DFT results

## TaLi₇O₆ (space group R3, No. 146), Fe replacing Li (Fe_{Li}) (site 1 of 3), 1 in 28
HSE06 hybrid DFT results
remark: doubtful: it includes the strain energy of another functional's geometry
substitution energy: 3.72 eV